Computed values

rhombohedral AgPt₃Sc₄ (R-3m) by r2SCAN meta-GGA → PDOS(E_F) of scandium 3d orbitals per eV per atom of Sc 0.59, PDOS(E_F) of platinum 5d orbitals per eV per atom of Pt 0.26, PDOS(E_F) of silver 4d orbitals per eV per atom of Ag 0.052
triclinic C₂₀H₂₀N₂O₈Zn (P-1) by HSE06 hybrid DFT → theoretical band gap 2.63 eV